| Crystal | System | Theory | off-centre shift of fluorine relative to the lattice site [Å] |
|---|---|---|---|
| zinc telluride | fluorine-for-tellurium substitution, charge state +1, F relaxed off-center | DFT (r2SCAN) | 0.92 |